Calculated properties

Task: estimate the r2SCAN meta-GGA result for the (100) surface of CaNiO3 (space group I4/mcm) (10.1 Å film).
Answer: total magnetic moment per atom 0.18 μ_B/atom

Task: estimate the GGA-PBEsol result for LaRhBN (space group P4/nmm).
Answer: unit-cell edge length a 3.836 Å and cell length c 7.457 Å

Task: estimate the PET-OMat-S (machine-learned potential) result for orthorhombic Co3Si (space group Pmmn).
Answer: E_form -0.28 eV per atom

Q: What does rMS-RPBEl give for rhombohedral CaMgSbI (space group R-3m) (remark: doubtful: it includes the strain energy of another functional's geometry)?
A: The E_form is -1.06 eV per atom.

Q: What does HSE06 hybrid DFT give for titanium-site gallium (GaTi) in tetragonal titanium disulfide (space group I4_1/amd) (1 of 8 replaced)?
A: The computed widest band gap in the vicinity of the Fermi level is 0.416 eV and the computed E_gap (HOMO-LUMO) is 0.000 eV.
In experiments on undoped TiS2 (CdI2 type, P-3m1), the band gap is 0.3 eV (single crystal).

Task: estimate the HSE06 hybrid DFT result for the tetragonal Ti5In2Sn (100) surface (space group I4/mmm) (4.1-Å-thick slab).
Answer: work function 4.25 eV

Task: estimate the HSE06 hybrid DFT result for a neutral aluminum monovacancy (VAl) (site 2 of 3) in orthorhombic In2Al5Sb7 (space group Imm2) (supercell size: 28 atoms).
Answer: computed widest band gap in the vicinity of the Fermi level 0.683 eV and computed E_gap (HOMO-LUMO) 0.000 eV

Task: estimate the HSE06 hybrid DFT result for the trigonal MgCd2Se2Te (11-20) surface (space group P3m1) (8.7-Å-thick slab).
Answer: computed Eg^dir 2.465 eV